Computed values

HSE06 ΔSCF on r2SCAN+rVV10 geometries predicts that a C atom (bonded to 3 H and Al; one of 2 alike) of intact adsorbed AlMe2Cl on a-SiO$_{2}$ with OH coverage of 4.1 nm⁻² (surface concentration Γ = 0.69 nm⁻²) (remark: its lab check passed, but had no case like this; one small patch, and a learned potential made the glass; the surface is metastable, as it has a lower form) has a core-level C 1s binding energy (from the vacuum level of the adsorbate-free surface, calibrated to one measured line) of 288.54 eV.
r2SCAN ΔSCF on r2SCAN+rVV10 geometries predicts that a C atom (bonded to 3 H and C; C-C 1.54 Å; the lower in binding energy of 2 such; one of 3 alike) of gaseous 2,2,6,6-tetramethyl-3,5-heptanedione (enol) (Hthd) (molecule in vacuo) has a core-level C 1s binding energy (from the vacuum level, calibrated to one measured line) of 290.37 eV, a core-level C 1s binding-energy shift (relative to C bonded to 4 H in gaseous CH4) of -0.47 eV, an initial-state part of the C 1s shift (relative to C bonded to 4 H in gaseous CH4) of 0.43 eV and a final-state (screening) part of the C 1s shift (relative to C bonded to 4 H in gaseous CH4) of -0.90 eV.